First-principles data

r²SCAN+rVV10 gives an α-In2Se3-type monolayer of AlGaS2Se with S-Al-Se-Ga-S stacking from the bottom (the polar form is the one with its fourfold metal below, uniform polarization reversal at fixed lattice, at the transition state) (remark: not checked against measurements) an Al-Se bond length (4-coordinated Al) of 2.30 angstrom, an Al-S bond length (4-coordinated Al) of 2.32 angstrom, a minimum bond length d(Ga–S) for Ga in 6-fold coordination of 2.33 angstrom, a maximum Ga-S distance for Ga with 6 neighbors of 2.40 angstrom, a minimum bond length d(Ga–Se) for Ga in 6-fold coordination of 2.59 angstrom and a maximum Ga-Se distance for Ga with 6 neighbors of 2.99 angstrom.